Compound & System & Functional & Remark & Result \\
\hline
amorphous multicomponent oxide with In, Ga and Zn cations in a mole ratio of 10:1:1 & In atom (bonded to 4 O and 1 H; to 4 O without the defect; 1.97 Å from the defect) at an O vacancy holding two H (charge +2; as one H on metal and a hydroxyl; the missing O was bonded to 3 In and 1 Zn; nearest metals In at 1.9 Å, In at 2.3 Å, Zn at 2.6 Å, In at 2.8 Å and In at 3.4 Å) & r²SCAN & such values missed their lab check, which had only other elements; a learned potential made the glass & C_Q(¹¹⁵In) -296 MHz; η (EFG) 0.15 \\
a-InGaZnO$_{4}$ (low density, 4.75 g/cc) & In atom (bonded to 5 O; 3.47 Å from the defect) at an O vacancy holding one H (charge -1; as H on metal; the missing O was bonded to 3 In; nearest metals In at 2.0 Å, In at 2.6 Å, In at 2.9 Å, Zn at 3.1 Å and In at 3.6 Å) & r²SCAN & such values missed their lab check, which had only other elements; a learned potential made the glass; metals trap two of the electrons, and in HSE06 such forms are almost never as stable as charge +1 & C_Q(¹¹⁵In) 246 MHz; η (EFG) 0.76 \\
amorphous multicomponent oxide with In, Ga and Zn cations in a mole ratio of 3:1:1 & In atom (bonded to 6 O at 2.10 to 2.28 Å), defect-free quenched configuration #3 & r²SCAN & such values missed their lab check, which had only other elements; a learned potential made the glass & C_Q(¹¹⁵In) -212 MHz; η (EFG) 0.54 \\
amorphous multicomponent oxide with In, Ga and Zn cations in a mole ratio of 2:1:1 & In atom (bonded to 4 O; to 5 O without the defect; 2.49 Å from the defect) at an O vacancy (charge +2; the missing O was bonded to 1 In and 2 Ga; nearest metals Ga at 2.3 Å, In at 2.5 Å, Ga at 2.6 Å, In at 3.1 Å and In at 3.6 Å) & r²SCAN & such values missed their lab check, which had only other elements; a learned potential made the glass & C_Q(¹¹⁵In) -165 MHz; η (EFG) 0.10 \\
amorphous multicomponent oxide with In, Ga and Zn cations in a mole ratio of 3:2:1 & In atom (bonded to 5 O; to 6 O without the defect; 2.23 Å from the defect) at an O vacancy (charge +2; the missing O was bonded to 2 In and 2 Ga; nearest metals In at 2.2 Å, Ga at 2.2 Å, Ga at 2.3 Å, In at 2.4 Å and In at 3.0 Å) & LAK on r2SCAN geometries & such values missed their lab check, which had only other elements; a learned potential made the glass; includes a lasting rearrangement of the glass & C_Q(¹¹⁵In) -261 MHz \\
amorphous In-Ga-Zn oxide (In:Ga:Zn = 4:1:1) & In atom (bonded to 5 O; 3.96 Å from the defect) at interstitial H (charge -1; as H on metal; nearest metals In at 1.7 Å, In at 2.1 Å, In at 3.1 Å, Ga at 3.2 Å and Ga at 3.4 Å) & HSE06 on r2SCAN geometries & such values missed their lab check, which had only other elements; a learned potential made the glass; usually not the lowest form at this charge & C_Q(¹¹⁵In) -237 MHz \\
amorphous form of In$_{2}$O$_{3}$ & In atom (neighbours O at 2.11, 2.13, 2.16 and 2.22 Å; H at 1.83 Å; nearest metal In at 3.19 Å; 1.83 Å from the defect) at interstitial H (charge -1; as H on metal; nearest metals In at 1.8 Å, In at 2.2 Å, In at 2.8 Å, In at 3.4 Å and In at 3.5 Å) & r²SCAN & such values missed their lab check, which had only other elements; a learned potential made the glass; usually not the lowest form at this charge & C_Q(¹¹⁵In) -124 MHz; η (EFG) 0.52 \\
amorphous In-Ga-Zn oxide (In:Ga:Zn = 5:1:3) & In atom (bonded to 5 O; 3.74 Å from the defect) at interstitial H (charge -1; as a hydroxyl; nearest metals Zn at 2.7 Å, In at 2.8 Å, In at 2.8 Å, In at 2.8 Å and Zn at 2.9 Å) & HSE06 on r2SCAN geometries & such values missed their lab check, which had only other elements; a learned potential made the glass; it may ionize in a larger cell; metals trap two of the electrons, and in HSE06 such forms are almost never as stable as charge +1; includes a lasting rearrangement of the glass & C_Q(¹¹⁵In) 315 MHz \\
amorphous In-Ga-Zn oxide (In:Ga:Zn = 3:1:2) & In atom (bonded to 6 O at 2.11 to 2.49 Å), defect-free, quenched sample 4 & LAK on r2SCAN geometries & such values missed their lab check, which had only other elements; a learned potential made the glass & C_Q(¹¹⁵In) -185 MHz \\
amorphous multicomponent oxide with In, Ga and Zn cations in a mole ratio of 4:2:3 & In atom (bonded to 6 O; 3.67 Å from the defect) at interstitial H (charge -1; as H on metal; nearest metals Zn at 1.6 Å, In at 2.1 Å, In at 2.9 Å, In at 3.0 Å and In at 3.1 Å) & HSE06 on r2SCAN geometries & such values missed their lab check, which had only other elements; a learned potential made the glass; usually not the lowest form at this charge & C_Q(¹¹⁵In) -182 MHz \\
amorphous multicomponent oxide with In, Ga and Zn cations in a mole ratio of 1:3:2 & In atom (bonded to 6 O; 2.90 Å from the defect) at interstitial H (charge -1; as a hydroxyl; nearest metals Ga at 2.4 Å, Zn at 2.6 Å, In at 2.9 Å, Zn at 3.0 Å and Zn at 3.0 Å) & r²SCAN & such values missed their lab check, which had only other elements; a learned potential made the glass; metals trap two of the electrons, and in HSE06 such forms are almost never as stable as charge +1; includes a lasting rearrangement of the glass & C_Q(¹¹⁵In) 327 MHz; η (EFG) 0.65 \\
amorphous multicomponent oxide with In, Ga and Zn cations in a mole ratio of 2:3:1 & In atom (bonded to 6 O; 2.81 Å from the defect) at interstitial H (charge +1; as a hydroxyl; nearest metals Ga at 2.6 Å, In at 2.6 Å, Ga at 2.7 Å, In at 2.8 Å and In at 3.0 Å) & r²SCAN & such values missed their lab check, which had only other elements; a learned potential made the glass & C_Q(¹¹⁵In) 345 MHz; η (EFG) 0.78 \\
amorphous multicomponent oxide with In, Ga and Zn cations in a mole ratio of 1:1:2 & In atom (bonded to 5 O at 2.07 to 2.26 Å), defect-free quenched configuration #6 & r2SCAN with semicore states & such values missed their lab check, which had only other elements; a learned potential made the glass & C_Q(¹¹⁵In) 252 MHz \\
a-In-Ga-O (cation ratio In:Ga = 3:1) & In atom (bonded to 5 O at 2.06 to 2.22 Å), defect-free quenched configuration #3 & LAK on r2SCAN geometries & such values missed their lab check, which had only other elements; a learned potential made the glass & C_Q(¹¹⁵In) 183 MHz \\
a-In-Zn-O (cation ratio In:Zn = 2:1) & In atom (bonded to 4 O and 1 H; to 5 O without the defect; 1.88 Å from the defect) at an O vacancy holding two H (charge 0; as two H on metals; the missing O was bonded to 2 In and 2 Zn; nearest metals In at 2.1 Å, Zn at 2.2 Å, Zn at 2.3 Å, In at 2.3 Å and Zn at 3.3 Å) & LAK on r2SCAN geometries & such values missed their lab check, which had only other elements; a learned potential made the glass & C_Q(¹¹⁵In) 259 MHz \\